DFT results

crystal & space group & system & theory & nearest-neighbor Sn-Zn distance (charge state 0) [Å] & Δr(Sn) from the lattice site, q = 0 [Å] & nearest-neighbor Sn-Zn distance (charge state -1) [Å] & Δr(Sn) from the lattice site, q = -1 [Å] & nearest-neighbor Sn-Zn distance (charge state -2) [Å] & Δr(Sn) from the lattice site, q = -2 [Å] \\
\hline
zinc-blende ZnS & F-43m, #216 & tin-for-sulfur substitution & HSE06 & 2.50 & 0.05 & 2.45 & 0.06 & 2.41 & 0.06 \\